Computed values

## hydroxylated (101) face of α-cristobalite SiO2 with 4.9 OH nm⁻² present as single silanols, band of the antisymmetric C-H stretch of CH3 bonded to Si (4 modes per cell) at the reacting site after the step O-H* + SiMe3(OEt) → O-SiMe2(OEt)* + CH4, supercell cross-section 1.6 nm²
r2SCAN+rVV10 results
remark: the product may have lower forms
average length of the bonds undergoing the stretching vibration: 1.094 Å
Cartesian interatomic force constant along the bond: 30.1 eV/Å²